Calculated properties

Crystal	System	Functional	Remark	Result
bare siloxane-terminated α-quartz SiO2(0001)	reaction AlMe3 → AlMe2* + Me* (dissociative adsorption), cell area 1.44 nm²	r²SCAN+rVV10	another bond may react more easily; may be largely strain	zero-point energy correction to ΔE_rxn (separated reactants → product) 0.14 eV
H-Si(110) surface with each top Si atom singly terminated	etch step (*Si)(*SiH)SiBr2 + Br2(g) → (*Si)SiBr3 + *SiHBr (Br2 breaking the Si-Si chain bond; once the site has reacted with 1 HBr), cell area 1.25 nm²	r²SCAN+rVV10	a ligand bridges two atoms, which the equation doesn't show	change in zero-point energy from the separated reactants to the product 0.02 eV
GeSe with an amorphous structure	reaction Ge-Se + HCl → Ge-Cl + H-Se of one molecule with one Ge-Se bond, one typical site, bond length 2.4 Å, attacked Ge bound to 2 Se and 2 Ge, leaving Se bound to 2 Ge with a bond angle of 96°	r²SCAN+rVV10	a learned potential made the glass; the attacked bond doesn't fully break	ZPE correction to ΔE_rxn (relative to the separated gas molecule and glass) 0.05 eV
bare Co(0001)	reaction WF6 → WF5* + F* (dissociative adsorption), 0.84 nm² cell	r²SCAN+rVV10	-	zero-point vibrational energy (ZPVE) correction to the reaction energy of the product relative to the separated reactants -0.01 eV